First-principles data

MgPtZn (#74) by LDA -> D(E) averaged from about 0.2 eV below to about 0.2 eV above E$_{F}$ 0.309 states/eV per atom
VNBr (Cmmm), at 6 GPa by r²SCAN -> cell volume per atom 14.5 Å³ per atom
Pb$_{2}$ZrSnO$_{6}$ (#123) by SevenNet-l3i5 (machine-learned potential) -> elastic constant C$_{44}$ 64.63 GPa
Au$_{2}$CuSn$_{3}$ (#12), -2.4% biaxial strain in the (100) plane by GGA-PBEsol -> calculated band gap 0.00 eV
TiNbCo$_{6}$ (#123) by SevenNet-l3i5 (machine-learned potential) -> cell volume per atom 11.9 Å³ per atom
In6SbBi5 (Pmm2), +2% biaxial strain in the (001) plane, other dimensions held by GGA-PBE -> calculated band gap 0.00 eV
rhombohedral double perovskite Ba$_{2}$BiTaO$_{6}$, -1% uniaxial strain along [0001] by PET-OMat-S (machine-learned potential) -> cell volume per atom 16.2 Å³ per atom
InC (#225), on the lattice of InN by GGA-PBEsol -> bulk elastic modulus 202 GPa